With HSE06//r2SCAN+rVV10, we obtain for HF-covered hydroxylated α-Al₂O₃(0001) (bridging OH 15.3 nm⁻², HF 4.4 nm⁻²) (1.37 nm² cell) (remark: a rebuilt layer, which a real surface needn't reach) a change in vacuum level on surface modification, aligned to the potential in the slab interior of 1.38 eV.
With rev-vdW-DF2//r2SCAN+rVV10, we obtain for initially bare monoclinic HfO2(-111), after replacing 5.3 O per nm² by S (1.31 nm² cell) a change in vacuum level on surface modification, aligned to the potential in the slab interior of 1.26 eV.
With HSE06//r2SCAN+rVV10, we obtain for initially bare rutile TiO2(110), after adsorbing 5.2 HF per nm² (1.15 nm² cell) (remark: a rebuilt layer, which a real surface needn't reach; sensitive to the slab's thickness) a change in vacuum level on surface modification, aligned to the potential in the slab interior of -0.05 eV.
With r2SCAN+rVV10, we obtain for HBr/Si(100) at a coverage of 6.8 HBr per nm², starting from the clean p(2×2) buckled-dimer surface (1.18 nm² cell) (remark: a rebuilt layer, which a real surface needn't reach; this method missed its lab check on level shifts) a change in vacuum level on surface modification, aligned to the potential in the slab interior of 0.37 eV.
With r2SCAN+rVV10, we obtain for initially bare wurtzite ZnO(101̄0) with 1.5 O/nm² each replaced by 2 Br (1.34 nm² cell) a change in vacuum level on surface modification, aligned to the potential in the slab interior of 0.47 eV.
With rev-vdW-DF2//r2SCAN+rVV10, we obtain for a rearranged form of bare β-Si3N4(0001), after replacing 2.0 N per nm² by 3 Cl each (1.50 nm² cell) (remark: a rebuilt layer, which a real surface needn't reach) a change in vacuum level on surface modification, aligned to the potential in the slab interior of 0.31 eV.
Calculations on the surface obtained from the bare (111) face of bixbyite-structured In₂O₃ by exchanging 10.1 O per nm² for 2 F apiece (1.78 nm² cell) with RPBE//r2SCAN+rVV10 (remark: a rebuilt layer, which a real surface needn't reach) yield a change in vacuum level on surface modification, aligned to the potential in the slab interior of 1.31 eV.